Calculated properties

## Mg8Cu2Au (space group C2/m)
r²SCAN results
DOS(EF) (with SOC): 0.32 per eV per atom